{"compound": "ZnInGaO4", "space_group": "R3m", "system": "Ir on In's site", "method": "HSE06", "nearest-neighbour distance dNN of Ir (neighbour: O), charge +2 [Å]": 1.92, "distance of the Ir atom from the lattice site, charge +2 [Å]": 0.02, "nearest-neighbour distance dNN of Ir (neighbour: O), charge +1 [Å]": 2.00, "distance of the Ir atom from the lattice site, charge +1 [Å]": 0.02, "nearest-neighbour distance dNN of Ir (neighbour: O), charge 0 [Å]": 2.08, "distance of the Ir atom from the lattice site, charge 0 [Å]": 0.00}
{"compound": "amorphous In-Ga mixed oxide with a molar In-to-Ga ratio of 1:5", "system": "Ga atom (bonded to 4 O; 3.55 Å from the defect) at an O vacancy holding one H (charge +1; as H on metal; the missing O was bonded to 1 In and 3 Ga; nearest metals Ga at 2.0 Å, In at 2.3 Å, Ga at 2.4 Å, Ga at 2.9 Å and In at 3.6 Å)", "method": "LAK on r2SCAN geometries", "remark": "such values missed their lab check; a learned potential made the glass", "⁷¹Ga quadrupolar coupling constant C_Q [MHz]": 20.0}